K3PrEr2Se6 [C2/m]; r2SCAN+rVV10; enthalpy of formation: -2.0 eV per atom
lithium molybdate(IV) [C2/m, no. 12]; r2SCAN+U; enthalpy of formation: -2.2 eV per atom
NbSn [P2₁3, no. 198]; DFT (r2SCAN); enthalpy of formation: -0.1 eV per atom
LiNpBr₅ [C2/c, no. 15]; r2SCAN+U; enthalpy of formation: -1.6 eV per atom
Tl₂PbTa₂O₇ [I4/mmm, no. 139]; DFT (r2SCAN); enthalpy of formation: -2.3 eV per atom
Li4SiO4 [Cmcm]; DFT (r2SCAN); enthalpy of formation: -2.5 eV per atom [observed: Li4SiO4 (P21/m): formation enthalpy = -552.5 kcal/mol (298 K)]
Ag₂Zn [P6̄2m, no. 189]; DFT (r2SCAN); enthalpy of formation: 0.0 eV per atom
Cs₂BaCdBi₂ [Pmc2₁, no. 26]; r2SCAN+rVV10; enthalpy of formation: -0.7 eV per atom